Simulation summary

formula; space group; case; theory; remark; top zone-centre optical mode [cm^-1]
Al4PAsSb2; R3m; +2.4% shear strain between [1-100] and [11-20]; PBEsol; without LO-TO splitting; 415
tetragonal Ba2 Ge1 O4; I4/mmm, tetragonal; -; r²SCAN+D3(BJ); without LO-TO splitting; 540
GaAl2BP4; R3m; +2.4% biaxial strain in the (0001) plane; r2SCAN; without LO-TO splitting; 725
Ti2TaW5; C2/m; +4.5% biaxial strain in the (001) plane; PET-OMAD-S (machine-learned potential); without LO-TO splitting; 295
InGa3Al3N7; R3m; -; r2SCAN; without LO-TO splitting; 842
tetragonal Ba2 Co1 N1 Zn1; P4/mmm, tetragonal; -; PBEsol; without LO-TO splitting; 804
tetragonal Au1 Pd1 Sn1; I4mm, tetragonal; -; HISS; without LO-TO splitting; 149
tetragonal Ni2 Si2 Yb1; I4/mmm, tetragonal; -; MACE-MPA-0 (machine-learned potential); without LO-TO splitting; 341
cubic Cs2 F6 Pb1 Zn1; Fm-3m, cubic; at the lattice parameters of Rb2PbZnF6; PBEsol; without LO-TO splitting; 475
rock-salt BaTe; Fm-3m; -; rev-vdW-DF2; without LO-TO splitting; 96
trigonal Al1 As4 In3; P3m1, trigonal; (0001) biaxial strain, ε = +1.5%; HSE06; without LO-TO splitting; 352
tetragonal Li1 Na1 Se1; P4/nmm, tetragonal; -; PBEsol; without LO-TO splitting; 405